Compound & Space group & Functional & Average volume per atom [Å³/atom] \\
\hline
RuCo3Hf4 & #139 & r2SCAN meta-GGA & 16 \\
Ga6Pd7Sc4 & #229 & r2SCAN meta-GGA & 16 \\